Simulation summary

At the r²SCAN+rVV10 level, orthorhombic antipolar ZrO2 (space group No. 61, Pbca) containing europium on 6.25% of its cation sites and charge-balancing oxygen vacancies on 1.56% of its O sites (σ = 0, single SQS configuration, Zr30Eu2O63) shows a mean qB(Eu) of 2.20 e, a mean qB(Zr) of 2.69 e and a mean qB(O) of -1.35 e.